DFT results

Q: What does r2SCAN+rVV10 give for a free-standing (011) film of 8 cation layers cut from polar orthorhombic (Pca21) HfO2 (polar axis c, at -1.5% biaxial strain, bare, faces named by its polarization as cut) (remark: this method missed its lab check; the film left that phase as it relaxed, and what it became depends on the search)?
A: The Δd_7,8/d_bulk (cation layers counted from the positive-polarization face) is -34.7 %.

Q: What does r2SCAN+rVV10 give for a free-standing (100) film of 8 cation layers cut from tetragonal (P42/nmc) ZrO2 (indexed on a 3.6 × 3.6 × 5.2 Å cell, with 3 HF taken up on each face per 37 Å² cell) (remark: not checked against measurements; it may have no barrier to the lower form; sensitive to the arrangement of H; only metastable)?
A: The Δd_7,8/d_bulk (cation layers counted from the higher-vacuum-level face) is -5.6 %.

Task: estimate the r2SCAN+rVV10 result for a Pca2_1 Hf0.5Zr0.5O2 (101) slab in vacuum (8 cation layers) (polarization along the c axis, alternating Hf/Zr layers, per 37 Å² surface cell: 1 adsorbed H2O per side, 1 H⁺ moved from the positive to the negative side) (remark: not checked against measurements).
Answer: Δd_7,8/d_bulk (cation layers counted from the positive-polarization face) -4.6 %